Calculated properties

LaPdGaAl in R3m, No. 160, (11-20) surface, film 4.2 angstroms in thickness
functional: PBEsol
density of electronic states g(E) within roughly 0.2 eV on either side of the Fermi level: 1.216 states/eV per atom

IrPdSi2 in P21/m, No. 11, (110) surface, film 8.8 angstroms in thickness
functional: optB86b-vdW
remark: doubtful: it includes the strain energy of another functional's geometry
surface energy σ: 2.16 J/m²

UPt2Sn in P63/mmc, (11-20) surface, 4.1 Å film
functional: PBEsol
surface energy σ: 1.44 J/m²

MnPt6Zn5 in Cmmm, No. 65
functional: PBEsol
remark: not the ground state
formation energy: -0.53 eV/atom

ordered Ge0.75Si0.25C in P-6m2, No. 187, neutral V_Ge (site 2 of 2), 32-atom host supercell
functional: r²SCAN0
remark: doubtful: the moment doesn't fit the electron count, so bands are partly filled on this k-mesh
computed maximum gap around the Fermi energy: 0.344 eV
computed occupied-unoccupied gap: 0.000 eV
net μ_spin per cell: 1.5 μ_B
maximum atom-resolved spin moment: 0.406 μ_B

Pd2Au5Zn in Pbam, No. 55, Pt_Au (site 3 of 3), site fraction 1/20
functional: r2SCAN
unit-cell edge length a: 5.725 angstrom
b lattice parameter: 11.48 angstrom
c-axis lattice parameter: 3.969 angstrom
doped-site bond distance d_avg, averaged over the 12 nearest neighbours: 2.841 angstrom
relative change in mean atomic volume: -0.485 %

SrAuSbSe3 in P21/m, No. 11, Y_Sr, site fraction 1/4
functional: PBEsol
density of electronic states g(E) within roughly 0.4 eV on either side of the Fermi level: 0.213 states/eV per atom

Sb2SeTe2 in P21/m, neutral Se vacancy, 40-atom cell
functional: r²SCAN+D3(BJ)
average displacement of first-nearest-neighbor atoms away from the defect site: -0.068 angstrom
maximum atomic displacement in the host lattice: 0.317 angstrom

ZnTiO3 (zinc metatitanate) in Cmc21, No. 36, (010) surface, film 13.7 angstroms in thickness
functional: HISS
computed smallest valence-to-conduction band gap at the same k-point: 4.756 eV
experimental value: bulk ZnTiO3 (R-3): band gap = 3.1 eV

Ca2Ir3O8 in R-3m, No. 166, neutral Ca_i, 26-atom host supercell
functional: PBEsol
remark: doubtful: the average over energy may be far from the value at the Fermi level itself, and can even change the other way
density of electronic states g(E) within roughly 0.4 eV on either side of the Fermi level: 0.388 states/eV per atom

BaSr2IrO6 in C2/m, No. 12
functional: r2SCAN
maximum atom-resolved spin moment: 1.668 μ_B

WTe3 in P21/m
functional: r2SCAN
density of electronic states g(E) within roughly 0.4 eV on either side of the Fermi level: 0.388 states/eV per atom

Na2ZnSiSe4 in I-4, (100) surface, 6.7 Å film
functional: HSE06
E_vac − E_VBM: 6.21 eV

Ca2AgGa6Sn in C222, No. 21
functional: PBEsol
unit-cell edge length a: 6.121 angstrom
b lattice parameter: 6.126 angstrom
c-axis lattice parameter: 10.93 angstrom

MgZn4S4Se in Imm2
functional: r2SCAN
reciprocal of the direction-averaged inverse hole effective mass: 0.511 m₀

MgTiIrRh in F-43m, No. 216, neutral Mg_Ir, supercell size: 32 atoms, reference: pure elements
functional: MACE-MPA-0 (machine-learned potential)
defect formation enthalpy ΔH_f: 2.09 eV